substitutional P on the Ru site at the Σ3 (112)[1$\bar{1}$0] symmetric tilt grain boundary of CsCl-type RuAl, A = 0.87 nm² per solute
functional: DFT-PBEsol
remark: not checked against measurements
E$_{seg}$,min (from a substitutional site in bulk RuAl, negative if bound): -1.07 eV